Calculated properties

quartz (SiO2) (space group P3221, #154), substitutional chromium on the silicon site (Cr_{Si}), minimum-energy configuration at every charge state
functional: HSE06
remark: the supercell may bias an open shell's anisotropy; not checked against measurements
P_min (q = +1, E_F at VBM), lowest principal value of the elastic dipole tensor P_ij (P > 0 for expansion): -1.1 eV
middle principal elastic dipole moment at charge +1, Fermi level at VBM (sign convention: positive expands the crystal): -0.5 eV
largest elastic dipole eigenvalue at charge +1, Fermi energy at the valence-band maximum (positive if the lattice expands): 1.3 eV

(0001) face of ruthenium with 25% of its hcp hollows filled by oxygen in a 2×2 superstructure, F atom (bonded to B, and to Ru of the surface) of intact adsorbed BF3, adsorbed at an areal density of 0.99/nm²
functional: r²SCAN ΔSCF on r²SCAN+rVV10 geometries
remark: not checked against measurements
F 1s core-electron binding energy shift (ΔCEBE) relative to F bound to B in an isolated BF3 molecule once the adsorbate-free substrate's work function is added: -4.70 eV
initial-state part of BE(F 1s) + Φ(adsorbate-free surface) − BE(1s of B-bonded F in BF3 gas): -1.02 eV
final-state component ΔE_final of the F 1s shift from F bonded to B in BF3 gas, after addition of the work function of the surface without adsorbate: -3.68 eV

InGaZnO4 in the amorphous phase, O atom (bonded to 1 In, 1 Ga and 1 Zn; 2.93 Å from the defect) at interstitial H (charge -1; as H on metal; nearest metals In at 1.9 Å, In at 2.0 Å, Zn at 3.3 Å, Zn at 3.3 Å and Ga at 3.3 Å)
functional: HSE06 on r²SCAN geometries
remark: such values missed their lab check; a learned potential made the glass; usually not the lowest form at this charge
C_Q(¹⁷O): 5.48 MHz

monoclinic HfO2, substitutional sulfur on the oxygen site (S_{O}), charge -1, spin 1/2, on the O site with 3 Hf at a mean 2.08 Å, about C1 symmetry, nucleus: Hf with 7 O at 2.05 to 2.24 Å, 3.31 Å from the atom with the most spin
functional: HSE06
remark: hardly checked against measurements for such a metal; the orbital term is left out, and may be large; the isotropic part lacks core polarization
smallest-magnitude principal value of the ¹⁷⁷Hf hyperfine tensor: 7.96 MHz
intermediate-magnitude principal value of the ¹⁷⁷Hf hyperfine tensor: 9.38 MHz
largest-magnitude principal value of the ¹⁷⁷Hf hyperfine tensor: 10.1 MHz

cyclic C(CHCH3)CHCHCHCHCH adsorbed on the Mo(111) surface
functional: rev-vdW-DF2
Bader net charge Q_ads: -0.88 e
ΔΦ (after minus before adsorption) at one adsorbate per 1.2 nm²: -0.54 eV
highest-frequency harmonic mode of the adsorbate: 3093 cm⁻¹

otherwise clean Si(001)-(2×1) surface, reaction SiHCl* → SiCl* + H* (decomposition of an adsorbed fragment; the group's H moves to a surface Si atom that is bonded to its site) bridging neighbouring atoms of two dimers in one row (Si and Si), surface supercell of 2.36 nm²
functional: transition-state theory on rev-vdW-DF2//r²SCAN+rVV10
remark: r2SCAN+rVV10 missed its lab check on barriers; a spin crossing wasn't calculated; a state with two lone dangling bonds may have a lower, spin-polarized form
decadic logarithm of the kinetic constant for passing over the barrier, k in s⁻¹, at 400 °C: 9.3
decadic logarithm of the kinetic constant for passing over the barrier, k in s⁻¹, at 600 °C: 10.2
decadic logarithm of the kinetic constant for passing over the barrier, k in s⁻¹, at 800 °C: 10.8
decadic logarithm of the kinetic constant for passing over the barrier, k in s⁻¹, at 1000 °C: 11.2